{"formula": "Al_(1−x)Y_x (x = 0.1%) with 200 nm crystallites and Σ5(310) grain boundaries", "xc": "PBE saddle and defect formation energies", "activation energy Q of the metal in the covered grain boundary [eV]": 1.05}
{"formula": "Cu with 0.15% Zr, 100 nm grains and Σ5(310) boundaries", "xc": "PBE with saddles", "activation energy Q of the metal in the covered grain boundary [eV]": 1.35, "solute retained in the grain interiors [at%]": 0.035, "segregation energy ΔE_seg [eV]": -1.63, "log10 TTF (hours)": 6.37}